Calculated properties

At the DFT (PBEsol) level, SnPbGeSi (space group No. 25) (+3% biaxial strain in the (001) plane, other dimensions held) shows a density of states within about 0.4 eV of the Fermi energy of 0.128 states/eV per atom, a strain energy per atom of 16.57 meV per atom and an average in-plane stress (σ$_{xx}$ + σ$_{yy}$)/2 (tensile > 0) of 2.918 GPa.
At the LAK level, ordered Ta$_{0.5}$Nb$_{0.5}$Co$_2$ (space group No. 187) (spins ferromagnetic) shows a density of states within about 0.4 eV of the Fermi energy of 0.846 states/eV per atom, a spin polarisation near the Fermi level of -35.17 % and a max. atomic spin moment m$_s$ of 1.855 Bohr magnetons.
According to DFT (PBEsol), CoNiCuAl3 (space group Pm) (-2.25% biaxial strain in the (010) plane, other dimensions held) has a density of states within about 0.4 eV of the Fermi energy of 0.416 states/eV per atom, a spin polarisation near the Fermi level of -4.10 %, a max. atomic spin moment m$_s$ of 0.325 Bohr magnetons and an average in-plane stress (σ$_{xx}$ + σ$_{yy}$)/2 (tensile > 0) of -8.788 GPa.
At the r2SCAN meta-GGA level, HfNb2N3 (space group P4/mmm) (at 1.5 GPa) shows a density of states within about 0.4 eV of the Fermi energy of 0.432 states/eV per atom.
At the DFT (PBE) level, HfSi3C2Ge2 (space group P3m1) shows a density of states within about 0.4 eV of the Fermi energy of 0.261 states/eV per atom.
At the DFT (PBE) level, PtNi6CuAl8 (space group Pmmm) (-1.5% uniaxial strain along [001], other dimensions held) shows a density of states within about 0.4 eV of the Fermi energy of 0.346 states/eV per atom.
At the LDA (VWN) level, ReS8Sn3 (space group P-6m2) shows a density of states within about 0.4 eV of the Fermi energy of 0.232 states/eV per atom.
According to DFT (PBEsol), Ca$_4$In$_2$Mn$_2$O$_{11}$ (space group No. 123) (remark: not the ground state) has a density of states within about 0.4 eV of the Fermi energy of 0.131 states/eV per atom, a spin polarisation near the Fermi level of 86.20 % and a max. atomic spin moment m$_s$ of 2.604 Bohr magnetons.
According to optB88-vdW, HfTi$_5$N$_6$ (space group No. 187) has a density of states within about 0.4 eV of the Fermi energy of 0.368 states/eV per atom.
At the DFT (PBEsol) level, HfV$_3$Se$_8$ (space group No. 1) (on the lattice of HfZr3Se8) shows a density of states within about 0.4 eV of the Fermi energy of 0.555 states/eV per atom, a spin polarisation near the Fermi level of 80.22 % and a max. atomic spin moment m$_s$ of 1.379 Bohr magnetons.
According to r2SCAN meta-GGA, HfNbZr2O8 (space group I-42m) (remark: doubtful) has a density of states within about 0.4 eV of the Fermi energy of 0.328 states/eV per atom.
At the PW91 level, TiTa$_8$AlC$_6$ (space group No. 187) shows a density of states within about 0.4 eV of the Fermi energy of 0.453 states/eV per atom, a spin polarisation near the Fermi level of 4.49 % and a max. atomic spin moment m$_s$ of 0.392 Bohr magnetons.
According to DFT (PBE), RuIr$_3$Si$_8$ (space group No. 12) (on the lattice of RuCo3Si8) has a density of states within about 0.4 eV of the Fermi energy of 0.354 states/eV per atom.
According to LAK, Co$_4$Hf$_4$Si$_7$ (space group No. 139) (+2% uniaxial strain along [001]) has a density of states within about 0.4 eV of the Fermi energy of 0.403 states/eV per atom.
At the WC level, Co2Ni3Si10 (space group I4/mmm) (at 6 GPa) shows a density of states within about 0.4 eV of the Fermi energy of 0.169 states/eV per atom.
According to DFT (PBEsol), Bi (space group No. 12) has a density of states within about 0.4 eV of the Fermi energy of 0.544 states/eV per atom.
According to rev-vdW-DF2, W$_2$GeSiO$_8$ (space group No. 47) (+2.25% shear strain between [001] and [100]) has a density of states within about 0.4 eV of the Fermi energy of 0.317 states/eV per atom, a strain energy per atom of 2.167 meV per atom and a stress in shear of 3.027 GPa.
At the r2SCAN meta-GGA level, CoNi$_4$Si$_{10}$ (space group No. 87) (+4.5% shear strain between [001] and [100]) shows a density of states within about 0.4 eV of the Fermi energy of 0.206 states/eV per atom, a strain energy per atom of 9.705 meV per atom and a stress in shear of 5.345 GPa.
At the LAK level, WTa$_3$O$_8$ (space group No. 47) (+0.8% uniaxial strain along [100]) shows a density of states within about 0.4 eV of the Fermi energy of 0.407 states/eV per atom.
According to DFT-LDA, TiPtSi$_2$ (space group No. 51) has a density of states within about 0.4 eV of the Fermi energy of 0.551 states/eV per atom.
At the revTPSS level, TiTaNiAl$_9$ (space group No. 42) (on the lattice of TiTaNbAl9) shows a density of states within about 0.4 eV of the Fermi energy of 0.499 states/eV per atom.
At the PW91 level, HfMoN$_2$ (space group No. 12) shows a density of states within about 0.4 eV of the Fermi energy of 0.338 states/eV per atom.
At the GFN1-xTB (tight binding) level, SnSi$_7$C$_5$Ge$_3$ (space group No. 6) (+1.5% biaxial strain in the (010) plane, other dimensions held) shows a density of states within about 0.4 eV of the Fermi energy of 0.232 states/eV per atom.
At the r2SCAN+D3(BJ) level, Pb2CGe (space group P3m1) shows a density of states within about 0.4 eV of the Fermi energy of 0.270 states/eV per atom.